First-principles data

Compound & Space group & Method & Density of states within about 0.4 eV of the Fermi level [states/eV per atom] \\
\hline
hexagonal InPtTh & No. 189 & DFT (r2SCAN) & 0.459 \\